SiH2Cl2 adsorbed on hydroxylated rutile SnO2(110), with 4.7 terminal OH and 4.7 bridging OH per nm², coverage 0.78 per nm², intact by r2SCAN+rVV10 → shortest non-bonded adsorbate Cl to surface H distance 2.75 Å, largest adsorption-induced change in Si-Cl bond length 0.006 Å, largest adsorption-induced change in Si-H bond length -0.005 Å
Si2Cl6 adsorbed on AlN(0001) with NH2 on 3/4 of the top Al atoms and NH3 on the remaining 1/4, molecular adsorption, coverage 1.00 nm⁻² by r2SCAN+rVV10 (remark: the slab has an unscreened polarization field; at best metastable, as a reacted form is lower in r2SCAN+rVV10) → shortest non-bonded adsorbate Cl to surface H distance 2.77 Å, maximum change in Si–Si bond length upon adsorption 0.030 Å, largest adsorption-induced change in Si-Cl bond length 0.008 Å
TiCl4 on H-terminated 4H-SiC(0001), all top-layer Si dangling bonds capped by H, molecular adsorption, coverage 1.02 nm⁻² by r2SCAN+rVV10 → shortest non-bonded adsorbate Cl to surface H distance 3.06 Å, largest adsorption-induced change in Ti-Cl bond length 0.001 Å
MoCl5/diamond(100)-(2×1) with one H on every dimer atom, molecular adsorption, coverage 0.99 nm⁻² by r2SCAN+rVV10 (remark: the gap nearly closes, so it's sensitive to the cell and method) → shortest non-bonded adsorbate Cl to surface H distance 2.77 Å, largest adsorption-induced change in Mo-Cl bond length 0.058 Å
SiH3Cl on the fully Si–H terminated Si(111) surface, molecular adsorption, coverage 0.87 nm⁻² by r2SCAN+rVV10 → shortest non-bonded adsorbate Cl to surface H distance 3.12 Å, largest adsorption-induced change in Si-Cl bond length 0.003 Å, largest adsorption-induced change in Si-H bond length 0.002 Å
SiCl4 adsorbed on an amorphous Si3N4 surface carrying 4.3 F and 4.3 NH per nm², molecular adsorption, coverage 0.86 nm⁻² by r2SCAN+rVV10 (remark: one small patch, and a learned potential made the glass; the surface is metastable, as it has a lower form) → shortest non-bonded adsorbate Cl to surface H distance 2.67 Å, largest adsorption-induced change in Si-Cl bond length 0.012 Å